First-principles data

P substituting for Si at the coincidence interface of tetragonal MoSi2(110) with N-terminated TiN(111), most stable site, one solute atom per 0.71 nm², matched at 4:9 surface cells, rotated by 0.1°, TiN strained by 0.9% and 0.6% by DFT-r2SCAN (remark: an idealized interface, with no sites tried inside the TiN) → closest P-Mo separation at the solute atom 2.38 Å, closest P-Si separation at the solute atom 2.54 Å, q_Bader of the P solute -0.76 e, Voronoi cell volume of the P solute 14.2 Å3